Simulation summary

r2SCAN (on a learned potential's structures, which DFT didn't relax again where its forces were small, with any size correction from that potential's own relaxations) gives NaLuF4 [P1] (ion: Na, by: vacancy, directions: 1) a Na vacancy migration barrier of 0.08 eV.
r2SCAN (on a learned potential's structures, which DFT didn't relax again where its forces were small, with any size correction from that potential's own relaxations) gives Na2CdO2 [Pbcn] (ion: Na, by: vacancy, directions: 1) a Na vacancy migration barrier of 0.21 eV.